Computed values

With HSE06 hybrid DFT, we obtain for ordered Hf0.5Zr1.5P in I4mm (in the unit cell of HfTi3P2) a density of states within about 0.2 eV of the Fermi level of 0.373 states/eV per atom.
Calculations on LiAgZn2 in Fm-3m with HISS yield a density of states within about 0.2 eV of the Fermi level of 0.225 states/eV per atom and a mean Fermi velocity of 14.44 10⁵ m/s.